| formula | symmetry | theory | result |
|---|---|---|---|
| Al8Fe4Y | I4/mmm, no. 139 | DFT (PBEsol) | current-weighted electron mean free path at 300 K 11 nm; conductivity spin polarization (σ_maj − σ_min)/(σ_maj + σ_min) 44 % |
| CoFe7 | Immm, no. 71 | DFT (PBEsol) | current-weighted electron mean free path at 300 K 12 nm; conductivity spin polarization (σ_maj − σ_min)/(σ_maj + σ_min) 37 % |
| B2FeNb2 | P4/mbm, no. 127 | DFT (PBEsol) | current-weighted electron mean free path at 300 K 4.9 nm; magnitude of the current spin polarization 0.0 % |
| AlCu2Mn Heusler alloy | Fm-3m, no. 225 | DFT (PBEsol) | current-weighted electron mean free path at 300 K 16 nm; conductivity spin polarization (σ_maj − σ_min)/(σ_maj + σ_min) 58 % |